DFT results

crystal & case & method & remark & adatom-site segregation energy from layer 6, negative if favorable [eV] & E_seg (layer 6 → layer 1, site beneath an adatom), negative if favorable [eV] & segregation energy from the sixth atomic layer to the top atomic layer (a threefold site), negative if favourable [eV] & segregation energy from the 6th to the 2nd atomic layer, negative if favorable [eV] & E_seg (layer 6 → layer 3), negative if favorable [eV] \\
\hline
unpassivated Si(111)-2×2 surface with silicon adatoms & neutral N atom on Si's site, surface supercell of 1.54 nm² & HSE06-D3(BJ)//r2SCAN+rVV10 & r2SCAN+rVV10 missed its lab check; includes a rearrangement of the surface & -0.64 & -1.22 & -2.05 & -1.46 & -0.91 \\